DFT results

Formula; Symmetry; Method; Net magnetic moment [μB per atom]
Pb2LaO3I; Pmma; r2SCAN+rVV10; 0.0